First-principles data

Compound  Symmetry  System  Method  Remark  Surface energy [J/m²]
Au$_3$CaLi$_2$ (11$\bar{2}$2) surface  #194  -  r²SCAN  -  0.84
MnNi5P  P4/mmm  (112) surface  r²SCAN  -  1.94
HfO$_4$Zn$_2$ (100) surface  #91  alternative termination  r²SCAN  -  1.53
OsTcTi$_2$ (331) surface  #225  -  r²SCAN  -  3.10
B$_2$FeIr$_5$Mg$_2$ (110) surface  #127  -  r²SCAN  -  2.24
BiSc$_4$Te$_3$ (001) surface  #139  -  r²SCAN+rVV10  -  0.52
BaLi$_2$S$_4$Sn (100) surface  #121  -  r²SCAN  -  0.47
B$_6$F$_2$O$_{11}$Sr$_3$ (001) surface  #4  -  r²SCAN  -  0.85
HoRuGa3  Pm-3m  (211) surface  r²SCAN+rVV10  perhaps lowered by a distortion  1.80
Al$_2$Mg$_6$Sr (01$\bar{1}$5) surface  #166  -  r²SCAN+rVV10  -  0.72
C49 Ge$_2$Ti (021) surface  -  -  r²SCAN  -  1.06
Al$_{15}$O$_{48}$PdY$_{16}$ (011) surface  #2  -  GGA-PBEsol  may be polar  1.55
Cu$_2$Te$_4$Tl$_2$Zr (010) surface  #21  -  r²SCAN+rVV10  -  0.29
K$_3$O$_6$Te$_2$Tl (10$\bar{1}$2) surface  #147  -  r²SCAN  -  0.22
CuPt$_2$ (102) surface  #62  -  r²SCAN  -  1.59
CsAlTe2  I4/mcm  (110) surface  r²SCAN+rVV10  may be polar  0.78
Si$_4$W$_3$Zr$_2$ (100) surface  #62  -  r²SCAN  -  2.10
Bi$_3$In$_4$Pb (213) surface  #140  -  r²SCAN+rVV10  -  0.49
CuLiO (001) surface  #139  -  r²SCAN  -  0.56
Co$_2$FeMn (110) surface  #123  -  r²SCAN  -  2.55
Ca$_2$MgO$_7$Si$_2$ (102) surface  #113  -  r²SCAN  perhaps lowered by a distortion  1.09
Si$_4$Ti$_3$ (113) surface  #63  -  r²SCAN  -  1.39
Hg2TeS  Cm  (31-1) surface  r²SCAN+rVV10  -  0.31
I$_8$PbSr$_3$ (100) surface  #2  -  r²SCAN  -  0.18